Simulation summary

According to DFT (r2SCAN), the calcium platinum zinc silicide Ca2Pt4ZnSi3 (P-4m2, tetragonal) has a spectral extent of optical hyperbolicity of 0.00 eV.